ferroelectric LiTaO3 ((0001)-plane biaxial strain: +2.25%) was studied in PBEsol, where its energy relative to the unstrained cell equals 6.759 meV/atom and its mean in-plane stress, positive in tension equals 4.814 GPa. Within MACE-MPA-0+D3(BJ) (machine-learned potential), La2Si2O7 in Fd-3m, no. 227 (-2.4% uniaxial deformation along [001]) is found to have an energy relative to the unstrained cell of 5.194 meV/atom and a uniaxial stress, positive in tension of -6.139 GPa. ordered Ge0.5Si2.5N4 in I-4, no. 82 ((100)-plane biaxial strain: +3%) was studied in PBEsol, where its energy relative to the unstrained cell equals 19.06 meV/atom and its mean in-plane stress, positive in tension equals 10.39 GPa. Within r²SCAN+rVV10, BN in Fmm2, no. 42 ((010)-plane biaxial strain: +1.2%) is found to have an energy relative to the unstrained cell of 8.548 meV/atom and a mean in-plane stress, positive in tension of 12.77 GPa. Within RPBE, TiSiO4 in Cmmm, no. 65 (-2.25% uniaxial deformation along [100]) is found to have an energy relative to the unstrained cell of 6.082 meV/atom and a uniaxial stress, positive in tension of -8.984 GPa. Li4Sr in P6_3/mmc, no. 194 (uniaxial [0001] strain of +2.4%, laterally clamped) was studied in PET-OMat-S (machine-learned potential), where its energy relative to the unstrained cell equals 1.004 meV/atom and its uniaxial stress, positive in tension equals 0.492 GPa. Fe3In2 in R-3m, no. 166 ((0001)-plane biaxial strain: +0.5%) was studied in PET-OMat-S (machine-learned potential), where its energy relative to the unstrained cell equals 0.534 meV/atom and its mean in-plane stress, positive in tension equals 1.043 GPa. A nanosheet of ZrNBr (ε_biax = +1% in plane) was studied in LDA, where its energy relative to the unstrained cell equals 2.428 meV/atom and its mean in-plane stress, positive in tension equals 1.692 N/m.